aqueous-phase Si–O bond scission by H2O, assisted by H₃PO₄, in the Si(OH)₃–OB(OH)₂ cluster model of borosilicate glass, extra explicit waters: 3, etchant: 1 M, mechanism: associative | ωB97M-V/SMD//B3LYP-D4 (remark: this method missed its lab check) | electronic energy of the product complex relative to the separated reactants: -38.4 kJ/mol